Cd31TiO16Te16 [C2] by r2SCAN (remark: the magnetic order is undecided) -> largest atomic moment 0.54 μB, magnetisation 0.01 T, size of the spin polarisation at Fermi level 1 %, lead of parallel spins over the best other order 0.0 meV per magnetic atom
LiGeTaO₅ [C2/c] by HSE06 -> calculated band gap 5.52 eV
Tm₂SnTe [I4₁/amd] by RPBE -> adsorption energy of H by RPBE 0.32 eV
Sc₅Cu₄Ag [P4/mmm], (111) facet by r²SCAN+rVV10 -> surface energy 1.63 J/m2
SrY2O4 [Pnma] by r2SCAN -> magnetic moment 0.00 μB/atom
Co₂Ir [P6₃/mmc] by r2SCAN -> largest atomic moment 2.06 μB, magnetisation 1.37 T, size of the spin polarisation at Fermi level 41 %, lead of parallel spins over the best other order 13 meV per magnetic atom
VS₃ [P2₁/m], element: V by r²SCAN+U+V (U and V by linear response) -> largest moment of an atom by r2SCAN+U+V 1.92 μB
BiVO4 [Pbcn] by an optimally tuned hybrid (PBE-based) -> tuned share of exact exchange at short range 18.6 %, spread of the Wannier function that it's tuned on 1.10 Å²
CoNiSi₃ [P6₃mc] by r2SCAN -> formation energy -0.34 eV/atom
VW₇Se₁₆ [P6̄m2] by r²SCAN+rVV10 -> bulk modulus 52 GPa
Nd3S2Br5 [Pnma] by HSE06 (remark: 4f levels left out) -> calculated least direct gap 3.93 eV
TbO(NO₃) [Aem2] by r2SCAN -> density 5.17 g/cm³, energy above competing phases 9 meV/atom
OsAsSe [P21/c] by r2SCAN -> density 10.68 g/cm³, energy above competing phases 23 meV/atom, cohesive energy 4.78 eV/atom [measured: density = 10.77 g/cm³ (arsenopyrite type, 298 K, X-ray density)]
CaPt₅ [P6/mmm], (303̄1) facet by r2SCAN -> work function 4.60 eV
ordered Hf₁.₅Zr₀.₅C [R3̄m] by r²SCAN+rVV10 -> shear modulus 80 GPa, Young's modulus 204 GPa
LaNb2O6 [C2/m] by r2SCAN -> magnetic moment 0.00 μB/atom
Nb4GaB [Cmcm] by r2SCAN -> density 8.16 g/cm³, energy above competing phases 98 meV/atom, cohesive energy 6.18 eV/atom, states at Fermi level 0.51 per eV per atom
clinopyroxene CaMgGe₂O₆ by HSE06 -> calculated least direct gap 5.29 eV, calculated band gap with spin-orbit coupling 5.17 eV
LaIn₁₇Al₆O₃₆ [P1] by HSE06 -> calculated band gap 3.37 eV
AgIn₂I₃ [Pnma] by HSE06 -> calculated band gap 2.40 eV
tetragonal lanthanum orthovanadate, Co incorporated on the vanadium sublattice (Co_V) by the study of a defect (r²SCAN, along one configuration coordinate) -> width of the defect's emission band at half its height, at 300 K 0.74 eV, defect's Huang-Rhys factor 15.1
AlGeSe [R3̄m] by r²SCAN+rVV10 -> elongation of the equilibrium shape 1, flatness of the equilibrium shape 6.61, share of the equilibrium shape on its main form of face 79 %, mean surface energy of the equilibrium shape 0.28 J/m², formation energy of a 5 nm particle -0.482 eV per atom, sphericity of the equilibrium shape 0.54
YSb₃O₉ [P2₁/m] by r2SCAN -> volume 12.2 Å³/atom
ordered Zr₀.₂₅Ti₀.₇₅ [P6₃/mmc] by PBEsol -> formation energy 0.04 eV/atom
YPd₅Sb [P4/mmm], (001) facet by RPBE -> adsorption energy of H by RPBE -0.37 eV, adsorption energy of S by RPBE -1.271 eV, adsorption energy of H less that of S by RPBE 0.90 eV
SbAs₃Se₆ [P1̄] by r²SCAN+rVV10 -> bulk modulus 20 GPa
SmTiO₃Cl [C2/m] by r²SCAN (on a learned potential's structures, which DFT didn't relax again where its forces were small, with any size correction from that potential's own relaxations) -> migration barrier for interstitial H along the easiest path 0.572 eV
TlPO₃ (thallium(I) metaphosphate) [P4̄2₁c] by HSE06 with spin-orbit coupling where it matters, at 300 K -> density-of-states mass of the electrons in HSE06 1.39 mₑ
BaAg₂O₂ [I4₁/amd] by HSE06 -> calculated band gap 3.07 eV
EuNiN [Pnma] by r2SCAN -> shear modulus 47 GPa, Young's modulus 120 GPa
CaSb₂Te₄ [R3̄m] by HSE06 -> formation energy -0.57 eV/atom
enargite-type copper(I) tetrathiophosphate by the study of doping limits (r²SCAN, against HSE06's band edges) -> n-type doping limit below the conduction-band bottom 1.07 eV, p-type doping limit above the valence-band top -1.14 eV